## non-crystalline Sn-Zn oxide with Sn and Zn in a 1:1 molar ratio
r2SCAN results
remark: a learned potential made the glass
mean bond length between Sn and O: 2.081 Å
mean bond length between Zn and O: 2.031 Å